At the Boltzmann equation in PET-MAD, on a structure that the potential relaxed and DFT didn't level, HgGa₂SiAs₄ (I4̄2m, no. 121) (temperature: 300, grain: 50) shows a mean lattice thermal conductivity in grains of 50 nm at 300 K by the Boltzmann equation in a learned potential of 3.36 W/(m K).